Simulation summary

low-cristobalite SiO2 (101) facet terminated by single silanols at 4.9/nm², surface O atom (bonded to Si, and to Si of the adsorbate; level with the adsorbate-free surface's top heavy atom) beside the adsorbed product of the step O-SiMe2(NMe2)* + O3 → O-SiMe2(NMeCH2-OOOH)* (earlier: SiMe2(NMe2)2 binds at O-H and loses NMe2 as HNMe2), θ = 0.61 nm⁻² by HSE06 ΔSCF on r2SCAN+rVV10 geometries (remark: its lab check passed, but had no case like this; the product may have lower forms) => O 1s core ionization energy (relative to the vacuum level of the surface with no adsorbate, calibrated using one experimental peak) 537.76 eV, EB(O 1s) − EB(substrate O 1s) -0.20 eV
clean monoclinic HfO2(-111) slab, surface O atom (bonded to H and 2 Hf; 0.1 Å above the adsorbate-free surface's top heavy atom) beside reacted H2O2 (split into HO2 (on Hf) and H (on O)), θ = 0.76 nm⁻² by r2SCAN ΔSCF on r2SCAN+rVV10 geometries (remark: its lab check passed, but had no case like this; other products may be lower) => O 1s core ionization energy (relative to the vacuum level of the surface with no adsorbate, calibrated using one experimental peak) 537.19 eV, EB(O 1s) − EB(substrate O 1s) 1.71 eV, O 1s XPS shift due to initial-state effects, measured from the substrate's own peak 0.52 eV, core-hole screening contribution to the O 1s BE shift relative to the substrate signal 1.19 eV
hydroxyl-terminated α-Al2O3(0001) at a bridging OH coverage of 15.3 nm⁻², surface O atom (bonded to H and Al, and to Al of the adsorbate; donating 2 H bonds to O; 0.2 Å above the adsorbate-free surface's top heavy atom) beside the adsorbed product of the step O-H* + O-AlMe2* → (O)2AlMe* + CH4 (earlier: AlMe3 monomer binds at O-H and loses Me as CH4), θ = 0.73 nm⁻² by r2SCAN ΔSCF on r2SCAN+rVV10 geometries (remark: its lab check passed, but had no case like this; the product may have lower forms) => O 1s core ionization energy (relative to the vacuum level of the surface with no adsorbate, calibrated using one experimental peak) 536.29 eV, EB(O 1s) − EB(substrate O 1s) 2.05 eV, O 1s XPS shift due to initial-state effects, measured from the substrate's own peak 1.42 eV, core-hole screening contribution to the O 1s BE shift relative to the substrate signal 0.63 eV